compound, space group, theory, formation energy from the elements [eV/atom]
BaSm2PtO5, P4/mbm, r2SCAN meta-GGA, -2.92